* FeSi-type RuSi [No. 198], temperature: 600, doping: 21: r²SCAN with spin-orbit coupling electron transport effective mass at 600 K and a carrier density of 10²¹ cm⁻³ 1.83 m_e, power factor S²σ at optimal electron doping at 600 K for a relaxation time of 10 fs 82.0 μW/(cm K²), (S²σ)_max for electron doping along the highest-PF axis (CRTA, τ = 10 fs, T = 600 K) 82.0 μW/(cm K²), hole conductivity effective mass at p = 10²¹ cm⁻³ and 600 K 2.29 m_e, maximum p-type power factor at 600 K (τ = 10 fs) 42.9 μW/(cm K²), doping-optimized p-type power factor along the most favorable axis at 600 K for a 10 fs scattering time 42.9 μW/(cm K²)